AgF6U in P4_2/m by r²SCAN -> E_form -3.17 eV atom⁻¹
aluminogermanate sodalite Al3BrGe3Na4O12 by r²SCAN -> E_form -2.40 eV atom⁻¹
Fe3Rh3Si2 in P-4m2 by r²SCAN -> E_form -0.48 eV atom⁻¹
AlLu2Re2 in Cmmm by r²SCAN -> E_form -0.03 eV atom⁻¹
Cu4La3Pb4 in Immm by r²SCAN -> E_form -0.44 eV atom⁻¹
Hf3Zr3N in R3 by r²SCAN -> E_form -0.60 eV atom⁻¹
Ba2VWO6 in Fm-3m by r2SCAN+U -> E_form -2.84 eV atom⁻¹
AsBa2O6Y in Fm-3m by r²SCAN -> E_form -2.84 eV atom⁻¹
N4UY3 in Pm-3m by r²SCAN -> E_form -1.83 eV atom⁻¹
Ni3Al2 in R-3m by r²SCAN -> E_form -0.55 eV atom⁻¹
Al2Cu2Si in P-3m1 by r²SCAN -> E_form 0.02 eV atom⁻¹
Mg4N2Te in Fd-3m by GGA-PBE -> E_form -0.64 eV atom⁻¹